double perovskite Ca$_2$FeOsO$_6$ was studied in a study of an altermagnet's splitting in HSE06 (with r²SCAN's k-mesh correction), where its mean altermagnetic splitting in HSE06 equals 0.046 eV.